Simulation summary

orthorhombic Cd1 Hf1 K1 S4 Tl1 (I222) by PBEsol → formation energy from the elements -1.0 eV atom⁻¹
hexagonal Bi2 Ge1 Zr6 (P-62m), ordered, space group P-62m, 42% unlike pairs by PBEsol → formation energy from the elements -0.5 eV atom⁻¹
TiZnAl (P63/mmc) by LDA → formation energy from the elements -0.3 eV atom⁻¹
orthorhombic Be4 Cd1 S2 Se3 (Imm2) by HSE06 → formation energy from the elements -0.9 eV atom⁻¹
Zn3MnO4 (Pmmm) by optB86b-vdW (remark: doubtful: it includes the strain energy of another functional's geometry) → formation energy from the elements -1.5 eV atom⁻¹
tetragonal calcium hydride fluoride (P4/nmm) by PBEsol → formation energy from the elements -2.3 eV atom⁻¹
tetragonal Cd1 La2 O2 Pd1 Sb2 (P-4m2) by r2SCAN → formation energy from the elements -2.0 eV atom⁻¹
orthorhombic Al1 Mn1 Si1 (Pnma) by r2SCAN → formation energy from the elements -0.3 eV atom⁻¹
tetragonal lithium zinc germanate (I-42m) by r2SCAN → formation energy from the elements -2.1 eV atom⁻¹
rhombohedral Fe3 Ge1 Zn2 (R-3m) by PET-OMat-S (machine-learned potential) → formation energy from the elements 0.1 eV atom⁻¹
rhombohedral Bi1 Ge2 S5 Sc1 (R3m) by LDA → formation energy from the elements -0.8 eV atom⁻¹
rhombohedral bismuth nickelate (R-3c) by TM (remark: doubtful: it includes the strain energy of another functional's geometry) → formation energy from the elements -1.1 eV atom⁻¹
triclinic C4 Nb1 W2 Zr1 (P-1) by r2SCAN → formation energy from the elements -0.4 eV atom⁻¹
Hf2Al (Cmcm) by HSE06 → formation energy from the elements -0.2 eV atom⁻¹
cubic Au2 Sc1 Zn1 (Fm-3m) by LDA → formation energy from the elements -0.7 eV atom⁻¹
MgZn7Te8 (I-42m) by r2SCAN → formation energy from the elements -0.6 eV atom⁻¹
InAlCl6 (C2) by vdW-DF2 → formation energy from the elements -1.5 eV atom⁻¹
orthorhombic Ir1 Ru3 (Immm) by PBEsol → formation energy from the elements 0.5 eV atom⁻¹
trigonal Ga1 In6 Sr2 (P-3m1) by r2SCAN → formation energy from the elements -0.4 eV atom⁻¹
tetragonal Fe2 Hf1 O9 Sr3 (P4/mmm) by PBEsol → formation energy from the elements -2.5 eV atom⁻¹
tetragonal Al1 C1 Mn1 Ni2 (P4/mmm) by r2SCAN → formation energy from the elements -0.2 eV atom⁻¹
trigonal As1 Ca1 O6 V1 (P312) by RPA@r²SCAN → formation energy from the elements -2.3 eV atom⁻¹
orthorhombic Ir1 Mo2 (Cmcm) by r2SCAN (remark: doubtful: it includes the strain energy of another functional's geometry) → formation energy from the elements -0.1 eV atom⁻¹
tetragonal La1 Pb2 Pt2 (P4/nmm) by PBEsol → formation energy from the elements -0.5 eV atom⁻¹
tetragonal Ga1 Mg1 Ni6 (P4/mmm) by r2SCAN → formation energy from the elements -0.2 eV atom⁻¹
monoclinic Cu4 Pd2 Ti1 (C2/m) by PBEsol → formation energy from the elements -0.3 eV atom⁻¹
tetragonal strontium magnesium fluoride (I41/a) by PBEsol → formation energy from the elements -3.7 eV atom⁻¹
monoclinic Al6 Cu1 Ru2 (C2/c) by r²SCAN+SOC → formation energy from the elements -0.3 eV atom⁻¹
monoclinic ordered TiSe0.75S0.25 (C2) by HSE06 → formation energy from the elements -1.3 eV atom⁻¹
PdAgGa2 (P4/mmm) by mBEEF → formation energy from the elements -0.3 eV atom⁻¹
triclinic ordered AgSn0.5Ge0.5SiP3 (P1), ordered, space group P1, 50% unlike pairs by PET-MAD-S 1.6 (machine-learned potential) → formation energy from the elements -0.1 eV atom⁻¹
Al8N2AsP3Sb2 (C2) by LDA (remark: doubtful: it includes the strain energy of another functional's geometry) → formation energy from the elements -0.6 eV atom⁻¹